First-principles data

Within r2SCAN, a (100) film of BaPtGa3 (about 11 Å thick, with In for the outermost Ga) is found to have a calculated band gap of 0.00 eV.